First-principles data

## SiHOC(CH₃)(CHC(CH₃)(O)) on Pt(111)
optB88-vdW//rev-vdW-DF2 results
remark: the same calculation in rev-vdW-DF2 missed its lab check
formation energy (against CH4(g), H2O(g), SiH4(g) and H2(g)): 1.78 eV

## amorphous oxide of In and Zn in the atomic ratio 5:1, In atom (bonded to 6 O; 3.89 Å from the defect) at an O vacancy holding one H (charge -1; as H on metal; the missing O was bonded to 3 In; nearest metals In at 1.8 Å, In at 2.1 Å, In at 2.4 Å, In at 3.4 Å and In at 3.6 Å)
r2SCAN results
remark: not checked against measurements; a learned potential made the glass; it may ionize in a larger cell; metals trap two of the electrons, and in HSE06 such forms are almost never as stable as charge +1; without the cell's charged background, about 0.2 eV higher per unit of positive charge; with the core hole its sign may differ
initial-state In 1s binding-energy shift (relative to its element's mean in the defect-free film): -0.62 eV
initial-state In 1s binding-energy shift (relative to the same atom without the defect): 0.04 eV

## α-quartz silica, Mg incorporated on the Si sublattice paired with Na in an interstitial position, charge 0, spin 1/2, about C1 symmetry, nucleus: O with 2 Si at 1.62 Å, 2.6 Å from the atom with the most spin
HSE06 results
net p spin on the atom (in its PAW sphere): 0.028 electrons

## Os₂Al₃ intermetallic in I4/mmm, #139, freestanding 2.12 nm thick membrane with (001) surface orientation, made, 15 atomic layers thick, Al surface and Os subsurface layers on each side, 1.26 Å apart before relaxation
PBEsol + non-self-consistent spin-orbit coupling on rescaled r2SCAN geometries results
density of states at the Fermi level: 0.301 states/(eV atom)

## gaseous SnCl3(OCH2CF3), name: trichloro(2,2,2-trifluoroethoxo)tin
binary-encounter-Bethe (BEB) theory on Hartree-Fock orbitals with an ωB97M-V threshold results
remark: not checked against measurements
electron-impact ionization rate coefficient (Maxwellian electrons, kT = 2 eV): 1.5e-16 m³/s
electron-impact ionization rate coefficient (Maxwellian electrons, kT = 3 eV): 1.8e-15 m³/s

## reaction InCl₃(g) + Si₂Cl₆(g) → In(SiCl₃)Cl₂(g) + SiCl₄(g)
transition-state theory with Eckart tunneling on PBE0-D3(BJ)//ωB97X-D3(BJ) results
remark: not checked against measurements
log10 of the rate constant in cm³ molecule⁻¹ s⁻¹ (100 °C, high-pressure limit): -33.9
log10 of the rate constant in cm³ molecule⁻¹ s⁻¹ (200 °C, high-pressure limit): -30.0
log10 of the rate constant in cm³ molecule⁻¹ s⁻¹ (300 °C, high-pressure limit): -27.4
log10 of the rate constant in cm³ molecule⁻¹ s⁻¹ (400 °C, high-pressure limit): -25.6

## shorted MIM structure with TaN(001) plates and a (001)-oriented Pca2_1 Hf₀.₅Zr₀.₅O₂ insulator, ordered alloy, 8 cation layers thick, TaN (NaCl structure) strained to the film's in-plane lattice, single-domain state, abrupt interfaces, polarization zero at cubic fluorite
PBEsol on r2SCAN+rVV10 geometries results
remark: the same calculation in r2SCAN+rVV10 missed its lab check; the electrode is strained by up to 6.9%; includes any change in the interface's bonding
change in the electron barrier on polarization switching (pointing away from the electrode minus toward it): 0.43 eV

## SiH₃N(CH₃)₂* → N(CH₃)₂* + SiH₃* step on Si-terminated TaSi₂(101̄2) already holding 7.9 CH₃O* per nm², lateral cell area: 1.53 nm²
r2SCAN+rVV10//rev-vdW-DF2 results
remark: the same calculation in rev-vdW-DF2 missed its lab check on clean surfaces' barriers; the layer has a lower arrangement that the search missed; the surface itself rearranges; counts from the reactant's rearranged layer; the top may be too high, as its layer is in a higher form than the reactant's; the search may have missed a lower arrangement of the layer; may include a further rebuilding of the surface; only an estimate, as no saddle converged
energy of the transition state relative to the gas-phase reactant: 0.73 eV

## amorphous InGaZnO4 with 6.9 OH per nm², surface O atom (bonded to H, and to Zr of the adsorbate; accepting an H bond from O, donating an H bond to O; 1.5 Å below the adsorbate-free surface's top heavy atom) beside the adsorbed product of the step O-H* + O-Zr(NMe2)3* → (O)2Zr(NMe2)2* + HNMe2 (earlier: Zr(NMe2)4 binds at O-H and loses NMe2 as HNMe2), coverage 0.86 per nm²
PBEsol ΔSCF on r2SCAN+rVV10 geometries results
remark: its lab check passed, but had no case like this; one small patch, and a learned potential made the glass; the surface is metastable, as it has a lower form; the product may have lower forms
core-level O 1s binding energy (from the vacuum level of the adsorbate-free surface, calibrated to one measured line): 535.12 eV
core-level O 1s binding-energy shift (relative to the substrate's own line): 0.47 eV

## monoclinic zirconia in P2₁/c, #14, Cl incorporated on the O sublattice paired with Si incorporated on the Zr sublattice, most stable configuration of each charge state
HSE06 results
remark: not checked against measurements
transition level above the valence band top at a hydrostatic volume change of -1.5% (+1/-1): 4.941 eV
transition level above the valence band top at a hydrostatic volume change of +1.5% (+1/-1): 4.925 eV
transition level above the valence band top at -2% biaxial strain in the (001) plane (+1/-1): 5.291 eV
transition level above the valence band top at +2% biaxial strain in the (001) plane (+1/-1): 4.716 eV
transition level above the valence band top at -1% strain under uniaxial stress along [100] (+1/-1): 4.954 eV
transition level above the valence band top at +1% strain under uniaxial stress along [100] (+1/-1): 4.898 eV

## amorphous 1:2:1 indium-gallium-zinc oxide, O atom (bonded to 1 In and 2 Ga at 1.82 to 2.26 Å), pristine structure from quench run 6
LAK on r2SCAN geometries results
remark: such values missed their lab check; a learned potential made the glass
quadrupole coupling C_Q of ¹⁷O: 4.99 MHz

## otherwise clean GaAs(110), reaction Cl* + H* → HCl(g) (recombinative desorption) at two bonded surface atoms (Ga-Cl and As-H), 1.35 nm² cell
r2SCAN+rVV10 results
Bader charge of the reacting As atom at the transition state: -0.67 e
Bader charge of the reacting Ga atom at the transition state: 0.85 e
Bader charge of the reacting H atom at the transition state: 0.20 e
Bader charge of the reacting Cl atom at the transition state: -0.51 e